First-principles data

Calculations on Mo-for-Ru substitution at the coincidence-site-lattice interface of RuAl(110) with O-terminated α-quartz SiO2(0001) (one solute atom per 1.26 nm², with SiO2 strained 1.1% and -1% to fit a 10:6 surface-cell match at 0° rotation) with r2SCAN (remark: not checked against measurements; an idealized interface, with no sites tried inside the SiO2; the partner has distorted; may not be fully relaxed; the host has moments that may be an artifact; the interface was relaxed in a higher electronic state; the conductor would break within itself first; the fracture surfaces are metastable; the bare oxygen-rich face may have a lower form) yield an E_seg^FS, substitutional solute from bulk RuAl to the RuAl fracture surface (negative = bound) of -2.00 eV.